DFT results

r²SCAN run on Ca3Pd2Ag7 (C2/m), neutral H interstitial, 36-atom cell finished: displacement d_max of the most displaced host atom = 0.134 Å
r²SCAN run on GaAuY4O (P21/m, #11), neutral Y vacancy (next to 1 Au and 1 O), 28 atoms/cell finished: displacement d_max of the most displaced host atom = 0.156 Å
r²SCAN run on InSr2 (P31m, #157), neutral native In interstitial, 27 atoms/cell finished: displacement d_max of the most displaced host atom = 1.236 Å
r²SCAN run on Ag8MgSr3 (Cm, #8), neutral native Sr interstitial, 36 atoms/cell finished: displacement d_max of the most displaced host atom = 3.252 Å
r²SCAN run on In2GaAl3As6 (P3m1), neutral As interstitial, 36-atom cell finished: displacement d_max of the most displaced host atom = 1.168 Å
r2SCAN+D3(BJ) run on sudovikovite (PtSe2), neutral O interstitial, 27 atoms/cell finished: displacement d_max of the most displaced host atom = 0.562 Å
r²SCAN run on Sr2IrPt3Ge4 (P-4m2), neutral Ge interstitial, 30-atom cell finished: displacement d_max of the most displaced host atom = 0.971 Å
HSE run on InLi2RbCl6 (R-3, #148), neutral H interstitial, 30 atoms/cell finished: displacement d_max of the most displaced host atom = 1.855 Å
r²SCAN run on HgAcO6I (P312, #149), neutral native Hg interstitial, 27 atoms/cell finished: displacement d_max of the most displaced host atom = 0.255 Å
r²SCAN run on Cr2MgTe4 (Fd-3m, #227), neutral Cu interstitial, 28 atoms/cell finished: displacement d_max of the most displaced host atom = 0.101 Å
r²SCAN run on AlIn6Sb7 (R3, #146), neutral native Sb interstitial, 42 atoms/cell finished: displacement d_max of the most displaced host atom = 1.459 Å
HSE run on MgBeSe2 (Cm), neutral Se vacancy (next to 1 Be), 48-atom cell finished: displacement d_max of the most displaced host atom = 0.440 Å
r²SCAN run on ZnTi3N (P63/mmc, #194), neutral H interstitial, 30 atoms/cell finished: displacement d_max of the most displaced host atom = 0.093 Å
r²SCAN run on Cd3AsI3 (Pm, #6), neutral He interstitial, 28 atoms/cell finished: displacement d_max of the most displaced host atom = 0.071 Å
r²SCAN run on VTaNbC3 (P3m1), neutral Ta-on-Nb antisite (site 2 of 2), 48-atom cell (remark: doubtful: the cell may not be fully relaxed) finished: displacement d_max of the most displaced host atom = 0.032 Å
r²SCAN run on Ta3TiC2Sn2 (P3m1, #156), neutral native Ta interstitial, 32 atoms/cell finished: displacement d_max of the most displaced host atom = 2.336 Å
r²SCAN run on CrZrB (P4/nmm, #129), neutral native B interstitial, 24 atoms/cell finished: displacement d_max of the most displaced host atom = 0.451 Å
r²SCAN run on Zn4Cd4Se7Te (Pmm2, #25), neutral native Zn interstitial, 32 atoms/cell finished: displacement d_max of the most displaced host atom = 0.352 Å
r²SCAN run on Zn7S6Se (Cm), neutral S interstitial, 28-atom cell finished: displacement d_max of the most displaced host atom = 1.076 Å
r2SCAN+rVV10 run on PbCdSn2Se4 (Pm), neutral Sn interstitial, 32-atom cell finished: displacement d_max of the most displaced host atom = 1.210 Å
r²SCAN run on In3AlP4 (R-3m), neutral Al interstitial, 32-atom cell finished: displacement d_max of the most displaced host atom = 0.439 Å
r2SCAN+D3(BJ) run on Ti2SbTe2 (R-3m, #166), neutral native Te interstitial, 35 atoms/cell finished: displacement d_max of the most displaced host atom = 2.665 Å
r²SCAN run on Zn3AuIr2 (Cmmm, #65), neutral Ir vacancy, 24 atoms/cell finished: displacement d_max of the most displaced host atom = 0.150 Å
r²SCAN run on ordered Sn0.25Ge0.3125Si0.4375 (Cm, #8), neutral native Ge interstitial, 32 atoms/cell finished: displacement d_max of the most displaced host atom = 0.205 Å